cubic Ca3ScAu4 (space group Im-3m) by r²SCAN => net spin moment 0.00 μ_B/atom
orthorhombic HfV3O9 (space group Ama2) by r2SCAN+U (remark: the magnetic order is undecided) => net spin moment 0.08 μ_B/atom